Simulation summary

When the net deposition reaction MoOCl4 (g) + 1⁄2 CH3CH(CH3)OH (g) -> Mo (s) + 3⁄2 CO (g) + 4 HCl (g) is calculated with r²SCAN+rVV10//rev-vdW-DF2 (remark: this method missed its lab check, putting depositions too far uphill), the electronic energy of reaction is 4.11 eV, the reaction free energy at 200 °C with each gas at 1 bar is 0.96 eV, the reaction free energy at 300 °C with each gas at 1 bar is 0.40 eV and the reaction free energy at 400 °C with each gas at 1 bar is -0.16 eV. When the reaction RuCp2(g) + CH3CH2OH(g) → Ru(s) + 2 CpH(g) + CH3CHO(g) is calculated with RPBE//rev-vdW-DF2 (remark: this method missed its lab check, putting depositions too far uphill), the electronic energy of reaction is 0.78 eV, the reaction free energy at 200 °C with each gas at 1 bar is -0.31 eV, the reaction free energy at 300 °C with each gas at 1 bar is -0.51 eV and the reaction free energy at 400 °C with each gas at 1 bar is -0.70 eV. We ran r²SCAN+rVV10//rev-vdW-DF2 on the reaction IrCp(CO)2(g) + 25/4 O2(g) → Ir(s) + 5 CO2(g) + 2 CO(g) + 5/2 H2O(g) (remark: this method missed its lab check, putting depositions too far uphill) and found that its electronic energy of reaction is -24.91 eV, its reaction free energy at 200 °C with each gas at 1 bar is -26.17 eV, its reaction free energy at 300 °C with each gas at 1 bar is -26.45 eV and its reaction free energy at 400 °C with each gas at 1 bar is -26.73 eV. When the reaction Rh(acac)3(g) + 57/2 O3(g) → Rh(s) + 9 CO2(g) + 6 CO(g) + 57/2 O2(g) + 21/2 H2O(g) (acac: acetylacetonate) is calculated with RPBE//rev-vdW-DF2 (remark: this method missed its lab check, putting depositions too far uphill), the electronic energy of reaction is -94.64 eV, the reaction free energy at 200 °C with each gas at 1 bar is -112.20 eV, the reaction free energy at 300 °C with each gas at 1 bar is -115.83 eV and the reaction free energy at 400 °C with each gas at 1 bar is -119.39 eV.